orthorhombic Co<sub>3</sub>Ni [Pmmn] by HSE06 (remark: doubtful: it includes the strain energy of another functional's geometry) -> heat of formation -0.02 eV/atom
cubic Ca<sub>2</sub>Rh [Fm-3m] by HSE12s -> electronic density of states near the Fermi level (within about 0.4 eV) 0.511 states/eV per atom
HfWTi2O8 [P-4m2] by r2SCAN -> electronic density of states near the Fermi level (within about 0.4 eV) 0.238 states/eV per atom
hexagonal AlNV<sub>2</sub> [P6<sub>3</sub>/mmc], neutral vacancy on the Al sublattice, 32-atom cell by HSE06 -> electronic density of states near the Fermi level (within about 0.4 eV) 0.473 states/eV per atom